Simulation summary

Task: estimate the r2SCAN meta-GGA result for cubic AlCuPdRh (F-43m) (+3% biaxial strain in the (111) plane).
Answer: electronic DOS in a window of about ±0.2 eV centered on the Fermi energy 0.257 states/eV per atom, mean Fermi velocity ⟨vF⟩ 6.724 10⁵ m/s, strain energy 26.04 meV atom⁻¹ and mean in-plane stress σ∥ (positive = tensile) 9.958 GPa